DFT results

Calculations on LaGeS (space group P4/nmm) with HSE06 yield a density of states N(E) averaged over approximately E_F ± 0.2 eV of 0.334 states/eV per atom. With PBEsol, we obtain for LaIn2 (space group Fd-3m) an electron-phonon coupling strength λ of 0.719 and an electron mean free path (EMFP) at 300 K of 4.587 nm. Calculations on Li2SrS2 (space group P-3m1) (on the lattice of Li2SrSe2) with evGW0@PBEsol yield a calculated energy gap of 4.92 eV. Calculations on HfZr2MoN4 (space group Pmmm) with r2SCAN yield a heat of formation of -1.57 eV atom⁻¹. With LDA, we obtain for cubic SrF2 (space group Fm-3m) (started as Pnma) a heat of formation of -4.18 eV atom⁻¹. In experiments on SrF2 (Fm-3m), the formation enthalpy is -1217 kJ/mol (298.15 K). With SevenNet-l3i5 (machine-learned potential), we obtain for V2Ru (space group P4/mmm) a heat of formation of -0.23 eV atom⁻¹. Calculations on InAlO3 (space group R3c) with TASK yield a m_h* (harmonic average over directions) of 2.756 m0. Calculations on ScInN2 (space group R-3m) ((0001)-plane biaxial strain: -1.5%) with HSE06 yield a calculated energy gap of 2.04 eV. Calculations on LuNa2GaS4 (space group I-4) with PBEsol yield a G_VRH of 6.82 GPa, a Young's modulus (Voigt–Reuss–Hill average) of 18.86 GPa, an elastic constant C11 of 59.77 GPa, an elastic constant C12 of 27.79 GPa and an elastic constant C13 of 29.10 GPa. Calculations on Zr3PtSe8 (space group P-3m1) with r2SCAN+rVV10 yield a calculated direct band gap of 1.023 eV. With HSE06, we obtain for Ag2Al (space group P21/m) a V/N of 16.9 Å3/atom. With r2SCAN+D3(BJ)-ATM, we obtain for orthorhombic ZnSiN2 (space group Pna21) a calculated direct band gap of 4.201 eV. Calculations on In4P2AsSb (space group P3m1) (at 4 GPa) with r2SCAN (remark: without LO-TO splitting) yield a maximum zone-center phonon frequency (no LO-TO splitting) of 342 cm⁻¹. With HSE06, we obtain for Sn2PbSi (space group I-42d) (under uniaxial strain of -1% in the [110] direction) a V/N of 31.9 Å3/atom. Calculations on C15 TiCo2 (+5.4% shear deformation between [001] and [110]) with HSE06 yield a density of states N(E) averaged over approximately E_F ± 0.2 eV of 0.889 states/eV per atom, a ΔE vs. the undeformed cell of 7.774 meV per atom and a σ_shear of 5.166 GPa. With r2SCAN, we obtain for MoNbAl2 (space group P4/mmm) a V/N of 15.9 Å3/atom.